{"formula": "InxGa1−xSe (x = 0.104)", "sg": "R3m, rhombohedral", "case": "disordered solid solution", "xc": "hybrid DFT (HSE06)", "theoretical band gap [eV]": 1.75}